Simulation summary

[r²SCAN] triiron nitride (space group C222₁, No. 20): formation energy = -0.02 eV/atom
[r²SCAN] monoclinic GaAlO3 (space group C2/m): formation energy = -2.70 eV/atom
[r2SCAN+rVV10] In₂SiF₆ (space group Fm3̄m, No. 225): formation energy = -2.75 eV/atom
[r2SCAN+rVV10] Ca₂CeO₂F₄ (space group P3̄m1, No. 164): formation energy = -4.08 eV/atom
[r²SCAN] CaCu₂ (space group Imma, No. 74): formation energy = -0.09 eV/atom
[r²SCAN] Zr₅Ge₃ (space group P6₃/mcm, No. 193): formation energy = -0.87 eV/atom
[GGA-PBE] Y₂AlSi₂ (space group Immm, No. 71): formation energy = -0.74 eV/atom
[DFT-LDA] K₂Au₃Pb (space group Pmma, No. 51): formation energy = -0.26 eV/atom